crystal, system, theory, remark, result
"silicon-doped c-SrTiO3 (Pm-3m) (Si on 12.5% of Ti sites, 2.1×10²¹ Si atoms per cm³)", "periodic dopants in the neutral charge state, lattice vectors of the r2SCAN-relaxed undoped host, spin-orbit effects omitted", TASK on r2SCAN geometries, not checked against measurements, "VBM energy of the doped crystal relative to the pristine VBM, after alignment at the host cores 0.125 eV; spectral weight retained by the valence band edge 98 %; atom-projected weight of Si at the valence band edge EV 0.0 %; ΔEC on doping (host-core aligned) 0.025 eV; band-unfolding weight of the CBM state 70 %; CBM weight on Si 0.0 %"
BP (F-43m) with 6.25% of the P atoms replaced by C (2.7×10²¹ cm⁻³), "periodic dopants in the neutral charge state, lattice vectors of the r2SCAN-relaxed undoped host, spin-orbit effects omitted", r2SCAN, not checked against measurements, "VBM energy of the doped crystal relative to the pristine VBM, after alignment at the host cores 0.190 eV; spectral weight retained by the valence band edge 98 %; atom-projected weight of C at the valence band edge EV 4.2 %; ΔEC on doping (host-core aligned) 0.198 eV; band-unfolding weight of the CBM state 99 %; CBM weight on C 0.7 %"
cubic SrTiO3 (Pm-3m) with Hf on 3.7% of the Ti sites (6.2×10²⁰ cm⁻³), "periodic array of neutral dopants, at the undoped r2SCAN lattice, no spin-orbit coupling", TASK on r2SCAN geometries, not checked against measurements; forms that distort the whole host were lower, "VBM energy of the doped crystal relative to the pristine VBM, after alignment at the host cores -0.013 eV; spectral weight retained by the valence band edge 100 %; atom-projected weight of Hf at the valence band edge EV 0.0 %; ΔEC on doping (host-core aligned) 0.022 eV; band-unfolding weight of the CBM state 87 %; CBM weight on Hf 0.2 %"
SiGe (F-43m) with Se on 3.12% of the Ge sites (7.3×10²⁰ cm⁻³), "ordered alloy, periodic array of neutral dopants, at the undoped r2SCAN lattice, no spin-orbit coupling", TASK on r2SCAN geometries, not checked against measurements; its carriers are neither clearly free nor bound, "VBM energy of the doped crystal relative to the pristine VBM, after alignment at the host cores -0.102 eV; spectral weight retained by the valence band edge 97 %; atom-projected weight of Se at the valence band edge EV 1.8 %"